At the PBEsol level, CoNi4 (Immm) shows an aggregate compressional wave velocity VP of 6.432 km/s, a transverse wave speed cT in a polycrystalline solid of 3.516 km/s and a θD^el of 535.0 K.
According to MACE-MPA-0 (machine-learned potential), TiSiC2 (P63mc) (-4.5% biaxial strain in the (10-10) plane) has a volume of 11.0 Å³/atom.
According to r²SCAN+D3(BJ), HfZrPtSe6 (P3m1) has a volume of 24.0 Å³/atom.
According to r2SCAN, CsRbLi4Cl6 (C2/m) has an electron effective mass of 0.44 m0.
At the PBEsol level, Hg2Pb5S4Se3 (R3m) (remark: doubtful) shows an electron effective mass of 0.15 m0.
At the PBEsol level, Sr2MgP2 (Cmc21) shows a transverse wave speed cT in a polycrystalline solid of 2.998 km/s and a θD^el of 333.5 K.
According to optPBE-vdW, Mn2CoIn (F-43m) (under biaxial strain of -1% in the (111) plane) (remark: not the ground state) has a density of states N(E) averaged over approximately EF ± 0.2 eV of 0.775 states/eV per atom, a mean Fermi speed of 2.886 10⁵ m/s, a spin polarisation of the electronic states near the Fermi level of -34.89 %, a highest spin moment of any atom of 3.392 μ_B, an E_strain of 2.071 meV/atom and a mean biaxial stress (tension positive) of -2.028 GPa.
At the PBEsol level, Sc2PBi (P63/mmc) shows a lowest optical-branch frequency at the BZ center (negative for an imaginary mode) of 51.72 cm^-1.